GGA-PBEsol predicts that surface V_Ni on NiSi(010) (MnP prototype, Ni/Si termination) (ideal truncation of the bulk crystal) (remark: not checked against measurements; its lowest form is Si vacancy plus Ni vacancy plus Si on Ni's site plus Ni adatom; a lower form of the defect may exist; this ideal face wouldn't be stable in equilibrium) has an effective formation energy (stoichiometric bulk reference, 300 °C) of 0.35 eV.
r²SCAN predicts that Al_Ni-V_Ni pair in Al3Ni (space group Pnma, orthorhombic) (remark: this method missed its lab check on diffusion in compounds) has a defect formation energy (effective), E_f^eff, for the on-stoichiometry crystal at 300 °C of 2.69 eV.
GGA-PBEsol gives an adsorbed La atom on Si-terminated LaSi2(101) (ThSi2 type) (ideal truncation of the bulk crystal) (remark: not checked against measurements; its lowest form is Si vacancy plus Si adatom plus La adatom; a lower form of the defect may exist; another, rearranged cut of this plane is lower; this ideal face wouldn't be stable in equilibrium) an effective formation energy (stoichiometric bulk reference, 300 °C) of 0.20 eV.
RPBE gives Mo-Al divacancy in Mo3Al (space group Pm-3n) (remark: the same calculation in r2SCAN missed its lab check on diffusion in compounds) a defect formation energy (effective), E_f^eff, for the on-stoichiometry crystal at 300 °C of 5.91 eV.
GGA-PBEsol gives the point defect Pt_{i} in PtAl2 (space group Fm-3m, cubic) (remark: not checked against measurements) a defect formation energy (effective), E_f^eff, for the on-stoichiometry crystal at 300 °C of 0.36 eV.
GGA-PBEsol gives V_TiV_Si in Ti5Si3 (space group P63/mcm, hexagonal) (remark: the same calculation in r2SCAN missed its lab check on diffusion in compounds) a defect formation energy (effective), E_f^eff, for the on-stoichiometry crystal at 300 °C of 4.52 eV.
RPBE predicts that the Hf vacancy on the Si-terminated (110) surface of FeB-type HfSi (most stable rearrangement of the surface atoms found with 1×1 periodicity) (remark: not checked against measurements; uses lower magnetic states in which it wasn't relaxed) has an effective formation energy (stoichiometric bulk reference, 300 °C) of 0.40 eV.
RPBE predicts that Ca_Al-V_Al pair in Al2Ca (space group Fd-3m, cubic) (remark: the same calculation in r2SCAN missed its lab check on diffusion in compounds) has a defect formation energy (effective), E_f^eff, for the on-stoichiometry crystal at 300 °C of 2.60 eV.
GGA-PBEsol predicts that Al_Lu-V_Lu pair in Al3Lu (space group Pm-3m, cubic) (remark: the same calculation in r2SCAN missed its lab check on diffusion in compounds) has a defect formation energy (effective), E_f^eff, for the on-stoichiometry crystal at 300 °C of 2.90 eV.
r²SCAN gives the point defect V_{Sc} in Al2Sc (space group Fd-3m, cubic) (remark: this method missed its lab check on diffusion in compounds) a defect formation energy (effective), E_f^eff, for the on-stoichiometry crystal at 300 °C of 2.01 eV.
GGA-PBEsol predicts that an isolated Si adatom on C40-phase TaSi2(11-20) with mixed Si/Ta termination (non-reconstructed surface, lowest-γ termination) (remark: not checked against measurements; this ideal face wouldn't be stable in equilibrium) has an effective formation energy (stoichiometric bulk reference, 300 °C) of -0.33 eV.
RPBE predicts that the point defect Si_{i} in CoSi2 (space group Fm-3m, cubic) (remark: not checked against measurements; its lowest form is Si on Co's site plus Co interstitial) has a defect formation energy (effective), E_f^eff, for the on-stoichiometry crystal at 300 °C of 1.27 eV and a binding energy E_b for Si on Co's site and Co interstitial (positive = bound) of -0.12 eV.
r²SCAN gives the point defect Mo_{i} in Al8Mo3 (space group C2/m, monoclinic) (angle between the a and c axes of 101°) (remark: not checked against measurements; its lowest form is Mo on Al's site plus Al interstitial) a defect formation energy (effective), E_f^eff, for the on-stoichiometry crystal at 300 °C of 5.67 eV and a binding energy E_b for Mo on Al's site and Al interstitial (positive = bound) of 0.28 eV.
GGA-PBEsol predicts that Zr_Si-V_Si pair in ZrSi2 (space group Cmcm, orthorhombic) (remark: the same calculation in r2SCAN missed its lab check on diffusion in compounds) has a defect formation energy (effective), E_f^eff, for the on-stoichiometry crystal at 300 °C of 4.23 eV.
r²SCAN gives the Lu vacancy on Lu/Si-terminated CrB-type LuSi(001) (ideal cut) (remark: not checked against measurements; this ideal face wouldn't be stable in equilibrium) an effective formation energy (stoichiometric bulk reference, 300 °C) of 1.04 eV.
r²SCAN gives Al surface vacancy on AuAl(001) (P21/m, Al-terminated) (ideal bulk cut, most stable termination, unit cell with β = 92°) (remark: not checked against measurements; its lowest form is 2 × Al vacancy plus Al on Au's site plus Au on Al's site plus Al adatom; a lower form of the defect may exist; may depend on the cell's size; may not be converged with the cell's size; this ideal face wouldn't be stable in equilibrium) an effective formation energy (stoichiometric bulk reference, 300 °C) of -0.49 eV.
GGA-PBEsol predicts that the Ru surface vacancy on Os2Al3-structured Ru2Al3(110) with mixed Al–Ru termination (ideal truncation of the bulk crystal) (remark: not checked against measurements; this ideal face wouldn't be stable in equilibrium; uses lower magnetic states in which it wasn't relaxed) has an effective formation energy (stoichiometric bulk reference, 300 °C) of 0.43 eV.
r²SCAN predicts that Si_Pd-V_Pd pair in Pd2Si (space group P-62m, hexagonal) (remark: this method missed its lab check on diffusion in compounds; its lowest form is 2 × Pd vacancy plus Si interstitial; may not be converged with the cell's size; may depend on the cell's size; the crystal distorts easily, so it may depend on the cell) has a defect formation energy (effective), E_f^eff, for the on-stoichiometry crystal at 300 °C of 2.33 eV.
RPBE predicts that the point defect V_{Ta} in Ta2Si (space group I4/mcm, tetragonal) (remark: the same calculation in r2SCAN missed its lab check on diffusion in compounds) has a defect formation energy (effective), E_f^eff, for the on-stoichiometry crystal at 300 °C of 2.48 eV.
r²SCAN predicts that V_AlV_Li in Al3Li (space group Pm-3m, cubic) (remark: this method missed its lab check on diffusion in compounds; its lowest form is 2 × Li vacancy plus Li on Al's site) has a defect formation energy (effective), E_f^eff, for the on-stoichiometry crystal at 300 °C of 1.55 eV.
r²SCAN predicts that the point defect Al_{i} in Al3V (space group I4/mmm, tetragonal) (D0_22 structure) (remark: not checked against measurements; uses lower magnetic states in which it wasn't relaxed) has a defect formation energy (effective), E_f^eff, for the on-stoichiometry crystal at 300 °C of 5.13 eV.
r²SCAN gives the point defect V_{Si} in Zr2Si (space group I4/mcm, tetragonal) (remark: this method missed its lab check on diffusion in compounds) a defect formation energy (effective), E_f^eff, for the on-stoichiometry crystal at 300 °C of 2.51 eV.
RPBE predicts that the La adatom on a C15 Al2La(111) slab terminated by La atoms (ideal truncation of the bulk crystal) (remark: not checked against measurements; may include the magnetism of the slab's underside; another, rearranged cut of this plane is lower; this ideal face wouldn't be stable in equilibrium) has an effective formation energy (stoichiometric bulk reference, 300 °C) of 1.36 eV.
r²SCAN predicts that the point defect V_{Hf} in HfAl (space group Cmcm, orthorhombic) (remark: this method missed its lab check on diffusion in compounds; uses lower magnetic states in which it wasn't relaxed) has a defect formation energy (effective), E_f^eff, for the on-stoichiometry crystal at 300 °C of 3.03 eV.
r²SCAN gives the point defect V_{Ni} in Ni3Si (space group Pm-3m, cubic) (remark: this method missed its lab check on diffusion in compounds; uses lower magnetic states in which it wasn't relaxed) a defect formation energy (effective), E_f^eff, for the on-stoichiometry crystal at 300 °C of 1.47 eV.
r²SCAN gives the Al vacancy on the Al/Zr-terminated (111) surface of L1_2 Al3Zr (ideal truncation of the bulk crystal) (remark: not checked against measurements) an effective formation energy (stoichiometric bulk reference, 300 °C) of 1.75 eV.
RPBE predicts that Si vacancy in TiSi2 (space group Fddd) (with a the shortest axis and c the longest) (remark: the same calculation in r2SCAN missed its lab check on diffusion in compounds) has a defect formation energy (effective), E_f^eff, for the on-stoichiometry crystal at 300 °C of 2.33 eV.
GGA-PBEsol predicts that the point defect v_{Si} in VSi2 (space group P6222, hexagonal) (remark: the same calculation in r2SCAN missed its lab check on diffusion in compounds) has a defect formation energy (effective), E_f^eff, for the on-stoichiometry crystal at 300 °C of 2.21 eV.
GGA-PBEsol gives Al_Os-V_Os pair in Os2Al3 (space group I4/mmm, tetragonal) (remark: the same calculation in r2SCAN missed its lab check on diffusion in compounds; uses lower magnetic states in which it wasn't relaxed) a defect formation energy (effective), E_f^eff, for the on-stoichiometry crystal at 300 °C of 2.91 eV.
GGA-PBEsol predicts that a surface Al vacancy on Al-terminated OsAl(111) (CsCl structure) (non-reconstructed surface, lowest-γ termination) (remark: not checked against measurements; its lowest form is Os vacancy plus Os on Al's site; this ideal face wouldn't be stable in equilibrium) has an effective formation energy (stoichiometric bulk reference, 300 °C) of 0.28 eV.
GGA-PBEsol predicts that Ti vacancy in Al2Ti (space group Cmmm) (with the a axis shorter than b) (remark: the same calculation in r2SCAN missed its lab check on diffusion in compounds) has a defect formation energy (effective), E_f^eff, for the on-stoichiometry crystal at 300 °C of 1.42 eV.
RPBE predicts that the Si adatom on Si/Ti-terminated FeB-type TiSi(010) (ideal cut) (remark: not checked against measurements; this ideal face wouldn't be stable in equilibrium) has an effective formation energy (stoichiometric bulk reference, 300 °C) of -0.39 eV.